DFT results

Task: estimate the HSE06 result for LaCu4Ga (space group Cmmm).
Answer: computed band gap 0.0 eV